WMoSeTe3, neutral Te vacancy defect (site 1 of 3) in a sheet, 36-atom cell by HSE06 hybrid DFT => calculated widest gap near the Fermi level 1.411 eV, calculated gap between filled and empty levels 1.411 eV
Ag8In2Sn in C2/m, (110) surface, 8.1 Å film by DFT-LDA (remark: doubtful: it includes the strain energy of another functional's geometry) => surface energy 1.09 J/m2
Ba2SrGaO in P4/mmm, tetragonal by HSE06 hybrid DFT => elastic constant C33 71.15 GPa, elastic constant C44 26.89 GPa, Poisson's ratio (Hill average) 0.237, longitudinal speed of sound in a polycrystal 3.653 km/s, transverse speed of sound in a polycrystal 2.145 km/s, elastic Debye temperature 226.3 K
La6NSe3S2 in C2/m, monoclinic by r2SCAN meta-GGA => density of states within about 0.4 eV of the Fermi level 0.419 states/eV per atom
(100)-oriented Ba2MgF6 surface in I4/mmm, tetragonal, 4.0 Å film by HSE06 hybrid DFT => calculated band gap 8.28 eV
(110)-oriented V2Mo surface in I4/mmm, tetragonal, 6.4 Å film by mBEEF => density of states within about 0.2 eV of the Fermi level 1.295 states/eV per atom
CrSb3Se4S4 in C2/m, monoclinic by rev-vdW-DF2 => magnetic moment 0.14 μB/atom
RhIn5 in Pmma, orthorhombic, Sn incorporated on the In sublattice (site 1 of 4), 1 in 20 by r²SCAN+SOC => density of states within about 0.4 eV of the Fermi level 0.325 states/eV per atom
Mg3HgZn2Te6 in P3m1, trigonal, Ag incorporated on the Hg sublattice, 1 in 4 by PBEsol+D3(BJ) (remark: doubtful: the moment doesn't fit the electron count, so bands are partly filled on this k-mesh) => net spin moment of the cell 0.555 μB, largest spin moment on one atom 0.111 μB
Na2MnP2O7 (sodium manganese pyrophosphate) in P-1, triclinic, Ag incorporated on the Na sublattice (5-fold site), 1 in 8 by HSE06 hybrid DFT => substitution energy 3.26 eV
Ta3V2C5 in I4/mmm, tetragonal by PET-OMAD-S (machine-learned potential) => volume 10.2 Å³/atom
Sr4OCl6 (strontium oxychloride) in P6_3mc, hexagonal, neutral He in an interstitial position, 44-atom cell, from the pure elements by PET-OMat-S (machine-learned potential) => formation energy 0.06 eV